DFT results

diamond cubic silicon in Fd-3m, no. 227, Sb–H defect pair (Sb_{Si}–Hᵢ), total spin moment of 0 μB in the +2 charge state and 1 μB in the +1 charge state / DD-r2SCAN (remark: one charge is never the lowest (negative U); the pair isn't bound at some charges; such values missed their lab check) / vertical emission energy if radiative (electron capture at charge +2): 0.51 eV / vertical photoionization energy (electron release from charge +1): 0.63 eV / vertical emission energy if radiative (hole capture at charge +1): 0.51 eV / vertical photoionization energy (hole release from charge +2): 0.64 eV